Computed values

Task: estimate the DFT-r2SCAN result for the recoil ejection of H from the surface of hydrogen-terminated silicon (100)-(2×1) with singly capped dimer atoms, modified by adding 0.8 × 10¹⁴ cm⁻² of HCl (momentum imparted along the outward normal to H lying 0.49 Å below the uppermost atom and held to the surface by 1 H-Si bond, 1.18 nm² surface cell at 0 K) (remark: Bader's method divides the host's own bonds unreliably).
Answer: avg. Bader charge (bonded Si neighbors, pre-kick) 0.60 e